{"formula": "Mg7Hg8SnSi16As32", "sg": "I-4", "xc": "r²SCANh", "average volume per atom [Å^3/atom]": 23.7}
{"formula": "Ge3 La1 Ni5", "sg": "Cmcm, #63", "xc": "r2SCAN", "average volume per atom [Å^3/atom]": 14.9}
{"formula": "SrLaZnRuO6", "sg": "Pc", "xc": "r2SCAN", "average volume per atom [Å^3/atom]": 12.4}
{"formula": "Ga1 Nb3 Si1", "sg": "Cmmm, #65", "xc": "r2SCAN", "average volume per atom [Å^3/atom]": 16.3}
{"formula": "Pb3 Th5", "sg": "P6₃/mcm, #193", "xc": "r2SCAN", "average volume per atom [Å^3/atom]": 32.2}
{"formula": "As1 Ge1 Rh2", "sg": "Pmc2₁, #26", "xc": "r2SCAN", "average volume per atom [Å^3/atom]": 15.3}
{"formula": "Cu2 P1 Se3", "sg": "Imm2, #44", "xc": "r²SCAN+rVV10", "average volume per atom [Å^3/atom]": 20.2}
{"formula": "Cr2 Li3 O6 V1", "sg": "C2/m, #12", "xc": "r²SCAN+U", "average volume per atom [Å^3/atom]": 8.8}